DFT results

## Cd5Se3Te2 (R-3m)
r²SCAN results
formation energy from the elements: -0.52 eV per atom

## trigonal FeSb2O6 (P-31m), P-31m-ordered, unlike-pair fraction 67%
rMGGAC results
magnetic moment per atom: 0.45 Bohr magnetons per atom